Calculated properties

GGA-PBEsol gives Sn_Al at the Al-terminated θ-CuAl₂(001)/TiN(001) coincidence interface (one solute atom per 0.72 nm², matched at 1:4 surface cells, rotated by 0°, TiN strained by 0.3% and 0.3%) (remark: the same calculation in r2SCAN missed its lab check; an idealized interface, with no sites tried inside the TiN) a ΔW_sep per solute atom (Rice-Wang), solute on the TiN fracture surface, negative for embrittlement of 0.54 eV.